Computed values

formula  symmetry  system  theory  remark  E_f [eV per atom]  lab value
Zr₄VCN₄  I4mm  -  DFT (PBEsol)  -  -1.53  -
VCr₄Ir₅  P4/mmm  -  DFT (PBEsol)  -  -0.25  -
Ta₂W₃S₈Se₂  Cm  two-dimensional structure, 1L  BEEF-vdW  doubtful: it includes the strain energy of another functional's geometry  -0.82  -
YNbO₄  I4₁/amd  -  BEEF-vdW  doubtful: it includes the strain energy of another functional's geometry  -3.19  -
Ni₄Bi₂Sb₂As₃P  P1  -  MS-PBEl  doubtful: it includes the strain energy of another functional's geometry  -0.17  -
AgGa2Al3  C2/m  -  r2SCAN meta-GGA  -  0.06  -
YSc₄AlN₆  P3m1  -  SCAN+rVV10  doubtful: it includes the strain energy of another functional's geometry  -2.04  -
Hf₂Pt₂Se₃Te₅  Cm  -  rVV10  -  -0.60  -
Li₃AcAsP  C2/m  -  r2SCAN+D3(BJ)-ATM  -  -1.16  -
Zr₂Co₂Sn  Cmmm  -  HSE06 hybrid DFT  doubtful: it includes the strain energy of another functional's geometry  -0.23  -
Rb₄IBr₃F₄  Amm2  -  DFT (PBEsol)  -  -1.90  -
Nb₃Hf₂VGeSi₂  Amm2  -  r2SCAN meta-GGA  -  -0.54  -
In₃La₂YGa₃  Amm2  -  BEEF-vdW  -  -0.52  -
SrPSe₃  P2₁/c  -  r2SCAN meta-GGA  doubtful: it includes the strain energy of another functional's geometry  -1.13  -
Mn3Al2B2  Cmmm  -  HSE06 hybrid DFT  doubtful: it includes the strain energy of another functional's geometry  0.13  -
WPt₃  P6₃/mmc  -  DFT-LDA  doubtful: it includes the strain energy of another functional's geometry  -0.24  -
NbSn₂S₆  C2/m  -  r2SCAN+D3(BJ)  -  -0.76  -
La2W3O12  C2/c  -  LAK  doubtful: it includes the strain energy of another functional's geometry  -2.98  formation enthalpy = -4540 kJ/mol
Ba₂Ga₂O₅  C2/m  -  HSE06 hybrid DFT  -  -2.33  -
Sc₂InAl₂N₅  Imm2  -  r2SCAN meta-GGA  -  -1.32  -
Ba₂N₆BrCl  Pm  -  HSE06 hybrid DFT  -  -0.91  -
AgAu3Hg4Se4  P-1  -  r2SCAN meta-GGA  doubtful: it relaxed to a cell whose proportions differ from the given one's by over 8%  -0.14  -
KScTe₄  P4/nbm  -  MS2  doubtful: it includes the strain energy of another functional's geometry  -0.93  -
hexagonal VSi₂  -  -  r2SCAN meta-GGA  -  -0.46  formation enthalpy = -122.2 kJ/mol (hexagonal, 298 K)